First-principles data

Within Boltzmann equation in r2SCAN, with Cu's mass set to 6.9, CuO3Ta (R-3c) (temperature: 300, mass of: Cu, mass: 6.9) is found to have a relative coherence contribution to the lattice thermal conductivity at 300 K (BTE, r2SCAN, one element's mass changed) of 9.02 %, a four-phonon scattering fraction for heat-carrying modes at 300 K from the Boltzmann transport equation with r2SCAN and an altered atomic mass for one element of 19.6 %, a phonon mean free path at 50% cumulative lattice thermal conductivity at 300 K (BTE, r2SCAN, one element's mass changed) of 10.7 nm, a BTE-calculated LTC along the a axis at 300 K using r2SCAN with one element assigned a different mass of 6.44 W/m-K, a r2SCAN lattice thermal conductivity κ_lat in the b direction at 300 K from the Boltzmann transport equation with one element's mass altered of 6.44 W/m-K and a phonon thermal conductivity in the c direction at 300 K from the BTE with r2SCAN force constants and one element assigned a different mass of 7.33 W/m-K.

InSn3Y2 (Amm2) (spin-orbit: if heavy) was studied in the Boltzmann equation for a metal (r2SCAN, scaled by Ziman's formula, with PBEsol's spin-orbit correction), where its ρph(77 K) from Ziman's formula (r2SCAN, with any SOC correction) equals 6.27 micro-ohm cm.